Calculated properties

| Crystal | Space group | System | Method | Remark | Result |
|---|---|---|---|---|---|
| InGaAsSb | Cc, #9 | - | DFT-PBEsol | without LO-TO splitting | highest phonon wavenumber at q = 0 (without LO–TO splitting) 246 1/cm |
| NbTi2Ru | P4/mmm, #123 | - | DFT-PBEsol | without LO-TO splitting | highest phonon wavenumber at q = 0 (without LO–TO splitting) 300 1/cm |
| CsLiZnO2 | I-4m2 | - | DFT-PBEsol | - | lowest Γ-point phonon frequency excluding acoustic modes (imaginary reported as negative) 47.82 1/cm; average electronic part of the relative permittivity 3.949; directionally averaged long-wavelength refractive index 1.987; refractive index difference ne − no -0.041 |
| Lu4Se5S | P-1, #2 | - | PET-MAD-S 1.6 (machine-learned potential) | without LO-TO splitting | highest phonon wavenumber at q = 0 (without LO–TO splitting) 267 1/cm |
| Bi3AlSe6 | R3m | - | rVV10 | - | theoretical band gap Eg 0.43 eV |
| Pt3Cu5 | R-3m, #166 | - | DFT-r2SCAN | doubtful | mean density of states in a window of roughly ±0.2 eV centred on EF 0.429 states/eV per atom |
| VCu3 | Fm-3m, #225 | - | DFT-r2SCAN | - | lowest Γ-point phonon frequency excluding acoustic modes (imaginary reported as negative) 181.9 1/cm |
| BaCaSe2 | P6_3/mmc, #194 | on the lattice of BaCaS2 | DFT-HSE06 | - | theoretical Eg (direct) 3.246 eV |
| K2BaMoWO8 | R3m, #160 | - | HISS | - | max. Γ phonon freq. (computed cell) 1004 1/cm |
| NaCa3Zn2 | P4mm, #99 | on the lattice of SrCa3Zn2 | DFT-PBEsol | without LO-TO splitting | highest phonon wavenumber at q = 0 (without LO–TO splitting) 160 1/cm |
| Au2Cu3In | P-62m, #189 | - | AM05 | - | enthalpy of formation 0.02 eV/atom |
| CdSn2ZnO4 | Pm, #6 | - | DFT-PBEsol | - | theoretical band gap Eg 0.55 eV |